Calculated properties

MnTiF6 (space group R-3) was studied in a test of r2SCAN+U's magnetic order (no splitting calculated), where its mean altermagnetic spin-splitting energy calculated with the HSE06 hybrid functional equals 0.000 eV.

K2CuTaSe4 (space group Fddd) was studied in r2SCAN, where its formation energy per atom equals -1.11 eV/atom.

AgSbI4 (space group Imma) was studied in r2SCAN+rVV10, where its formation energy per atom equals -0.31 eV/atom.

Within r2SCAN, Tl2CrF6 (space group P-3m1) is found to have a maximum local magnetic moment of 1.62 Bohr magnetons, a magnetization of 0.00 T and an energy change from FM to the most stable non-FM ordering of 0.0 meV per magnetic atom.